Compound; Space group; Case; Functional; Remark; Result
BAl3P2As2; P3m1, no. 156; neutral Al_As defect (next to 1 Al and 3 B), 32-atom cell; r2SCAN; doubtful: the moment doesn't fit the electron count, so bands are partly filled on this k-mesh; "net spin moment of the cell 1.669 μB; largest spin moment on one atom 0.100 μB"
MoWN2; P3m1, no. 156; O_N defect (site 2 of 4), 1 in 16; PBE; -; substitution energy -0.16 eV